At the r2SCAN+rVV10 on rescaled rev-vdW-DF2 geometries level, one germanium atom incorporated on the niobium sublattice of NbSi2 at 1.2 Å below the silicon-terminated (10-12) face (Ge relaxes off the site) (remark: the same calculation in rev-vdW-DF2 missed its lab check on pure metals) shows a substitution energy E_sub (Ge on the Nb site, elemental solid reference states) of 2.47 eV and an E_segr from a like site at 4.1 Å depth to this site (negative if exothermic) of -2.31 eV. At the transition-state theory on ωB97M(2)//PBE0-D3(BJ) with Lindemann falloff level, the gas-phase reaction Al(N(CH3)2)(C2H5)2 → AlH(C2H5)2 + CH3NCH2 (remark: the same calculation in ωB97M-V missed its lab check on main-group rates; the saddle lies below the separated products) shows a log10 k(T, p) in s⁻¹ for T = 300 °C, p = 100 Pa, bath gas N2 of -2.3. At the GGA-PBEsol level, the band of the symmetric C-H stretch of CH3 bonded to Si (3 modes per cell) at the reacting site after the step O-H* + SiMe3(NMe2) → O-SiMe3* + HNMe2 on fully OH-covered Si-face 4H-SiC(0001) surface (one OH on each surface Si) (1.0 nm² cell) (remark: not checked against measurements; an idealized termination; the product may have lower forms) shows a surface-normal component of the infrared intensity per cell of 9.2 km/mol. According to DD-RSH-CAM, Pd at the Zr position in monoclinic zirconia (remark: less sure for a partly filled d or f shell) has an ε(3-/4-) − Ev of 5.92 eV and an Ec − ε(3-/4-) of 0.37 eV.